Computed values

crystal & symmetry & method & volume per atom [Å^3/atom] \\
\hline
B4 Gd1 Ni4 & No. 137 & PBE+U & 10.1 \\